Calculated properties

According to GGA-PBEsol, Ba₃In₂O₆ [No. 139] ((110) in-plane biaxial strain of -2%) has a strain-induced change in total energy of 8.562 meV per atom and a mean biaxial stress (tension positive) of -4.131 GPa. At the PBEsol0+SOC level, Ba3CaSe4 [Cmmm] shows a computed bandgap of 3.13 eV. At the HISS level, RbCdIrBr₆ [No. 149] shows a computed bandgap of 4.17 eV. According to r²SCAN, TiNbWCu [No. 47] has a computed bandgap of 0.00 eV. At the r²SCAN level, Cu3Ge [P63/mmc] shows a volume of 12.4 Å³/atom. According to GGA-PBEsol, CaCo2SiGe [Fmm2] has a volume of 15.1 Å³/atom. According to HSE, WRuCo₂ [No. 123] (remark: without LO-TO splitting) has a highest optical phonon frequency at Γ of 301 cm-1. At the GGA-PBEsol level, RhCuTe4 [P2/m] (-0.8% uniaxial strain along [100]) shows a lowest Γ-point phonon frequency excluding acoustic modes (imaginary reported as negative) of 67.52 cm-1. At the r2SCAN+D3(BJ) level, Sn₃TeS₃Se₂ [No. 156] shows a density of states within about 0.2 eV of the Fermi energy of 0.139 states/eV per atom. At the r²SCAN level, InAl₃As₂Sb₂ [No. 160] ((0001) in-plane biaxial strain of -1.5%) shows a volume of 26.9 Å³/atom. At the evGW0@r2SCAN level, MgZnSe₂ [No. 160] ((0001) in-plane biaxial strain of -3.6%) shows a computed bandgap of 3.40 eV. According to WC, SrBiSe₃ [No. 12] has a computed bandgap of 1.07 eV. At the rigid-ion Morse (force field) level, MgZnO₂ [No. 156] shows a volume of 11.8 Å³/atom. According to r²SCAN, GaAl2BP4 [R3m] (+2.4% biaxial strain in the (0001) plane, other dimensions held) (remark: without LO-TO splitting) has a highest optical phonon frequency at Γ of 714 cm-1. At the r2SCAN+D3(BJ) level, Y4O4I3Br [Cm] shows a computed direct gap E_g,dir of 3.885 eV. According to DD-RSH-CAM, BaSr2CaSe4 [P2/m] (-3% uniaxial strain along [100]) has a computed bandgap of 3.47 eV. At the r2SCAN+SOC level, Ba₃Be₂As₄ [No. 12] shows a computed bandgap of 0.00 eV. According to HSE06+D3(BJ), Zr3PtS4Se2Te2 [P1] has a volume of 22.8 Å³/atom. At the HISS level, hexagonal PtSn ((0001) plane strained biaxially by +1.5%, remaining dimensions unchanged) shows a lowest Γ-point phonon frequency excluding acoustic modes (imaginary reported as negative) of 71.78 cm-1. At the MACE-MPA-0 (machine-learned potential) level, Ba2P [I41/amd] (remark: without LO-TO splitting) shows a highest optical phonon frequency at Γ of 185 cm-1. According to PBEsol+D3(BJ), Ga₅P₄Sb [No. 8] (remark: doubtful: it includes the strain energy of another functional's geometry) has a formation energy from the elements of -0.27 eV/atom. At the HSE level, Zr₂VCr [No. 166] shows a magnetic moment of 0.50 μB per atom. At the HSE level, wolframite-type MgMoO4 [P2/c] (remark: doubtful) shows a hole effective mass m_h* harmonically averaged over directions of 2.304 m0. At the r²SCAN level, aluminum diboride (AlB₂) [No. 191] shows a density of states within about 0.4 eV of the Fermi energy of 0.117 states/eV per atom, a G_VRH of 130.6 GPa, an E_VRH of 320.4 GPa, a C11 of 600.5 GPa, a C12 of 102.7 GPa and a C13 of -2.63 GPa. Measurements on AlB2 (P6/mmm) find a Young's modulus of 412 GPa. At the PET-OMat-S (machine-learned potential) level, LaPtGe₂Sn [No. 107] shows a volume of 22.5 Å³/atom. According to vdW-DF3-opt2, Ti₂WIn [No. 123] has a density of states within about 0.2 eV of the Fermi energy of 0.676 states/eV per atom and an average Fermi velocity of 3.315 10⁵ m/s. At the MACE-MPA-0 (machine-learned potential) level, Nb₃TiMo₄ [No. 123] shows a bulk modulus B_0 of 221 GPa. At the r²SCAN level, Pb₄HgS₃Se₂ [No. 107] shows a volume of 26.8 Å³/atom. At the LDA level, NbRhNi [No. 194] shows a computed bandgap of 0.00 eV. At the revTPSS level, MgTi₂Sn [No. 123] (with the lattice vectors of MgSc₂Sn) (remark: doubtful) shows a magnetic moment of 0.21 μB per atom. At the LDA (VWN) level, NbNi₂Ga [No. 123] shows a density of states within about 0.2 eV of the Fermi energy of 0.680 states/eV per atom and an average Fermi velocity of 4.589 10⁵ m/s. According to GGA-PBEsol, Y2Si2O7 [P21/m] has an orientationally averaged electronic relative permittivity ε_r,∞ of 3.343 and a direction-averaged n(0) of 1.828. As measured, Y2Si2O7 (phase not stated) has a refractive index of 1.738 (at 589 nm, middle principal value).